Compound, Symmetry, System, Method, Remark, Result
NbSe2Br2, "C2/m, No. 12", lattice parameters set to NbSe2I2 values, rev-vdW-DF2, -, "calculated direct gap Eg,dir 0.912 eV"
AgLiPd2Nb2, "Amm2, No. 38", lattice parameters set to Zr2Pd2LiAg values, DFT (PBEsol), -, lowest zone-centre optic mode frequency (negative when imaginary) -85.93 cm^-1
Pd2RaBaO6, "P3m1, No. 156", -, DFT (PBEsol), doubtful, hole eff. mass (directional harmonic avg.) 2.023 m0
TaWMo2, C2/m, -, SevenNet-0 (machine-learned potential), -, mean atomic volume 16.5 Å³ per atom